Calculated properties

compound & space group & system & method & remark & result & expt. \\
\hline
LiGaSe$_2$ (lithium gallium selenide) & R3m & +1.2% shear strain between [1-100] and [0001] & PET-OMAD-S (machine-learned potential) & - & lowest q = 0 optical phonon frequency ν$_{opt}$ (minus sign if imaginary) 51.27 cm-1 & - \\
Sc5YN6 & C2/m & +2% uniaxial strain along [100] & DFT (PBEsol) & - & volume per atom 11.8 Å³/atom & - \\
ordered AlP$_{0.5}$As$_{0.5}$ & R3m & -1.5% biaxial strain in the (0001) plane & DFT (PBEsol) & - & out-of-plane strain ε$_⊥$ for the (0001) orientation 0.844 % & - \\
C$_5$Nb$_2$Si$_3$ & R3m & at 6 GPa & DFT (PBEsol) & - & relative change in volume ΔV/V$_0$ -2.741 % & - \\
Pt6BiSb & I4mm & - & PET-OMAD-S (machine-learned potential) & without LO-TO splitting & highest Γ-point phonon frequency 163 cm-1 & - \\
Cu$_3$Mg$_2$O$_5$ & Imm2 & - & DFT (PBE) & doubtful: it includes the strain energy of another functional's geometry & ΔE$_f$ -1.29 eV/atom & - \\
CuAu-ordered Ga2AsSb & P-4m2 & +2% biaxial strain in the (001) plane & revPBE & - & theoretical energy band gap 0.00 eV & unstrained GaAs0.5Sb0.5 (alloy, F-43m): band gap = 0.81 eV \\
LaSi$_4$Ti$_3$ & Pm & - & r2SCAN meta-GGA & - & theoretical energy band gap 0.00 eV & - \\
Na5LiTe6 & P-62m & - & DFT (PBEsol) & - & volume per atom 30.3 Å³/atom & - \\
Mg$_2$O$_6$SiSn & R3 & - & DFT (PBEsol) & - & theoretical E$_g$ (direct) 3.388 eV & - \\
CaPb3 & Pm-3m & - & MACE-MPA-0 (machine-learned potential) & - & compression modulus 36 GPa & - \\
Li6PtPb2 & P-62m & - & SCAN & - & density of states within about 0.2 eV of the Fermi energy 0.219 states/eV per atom & - \\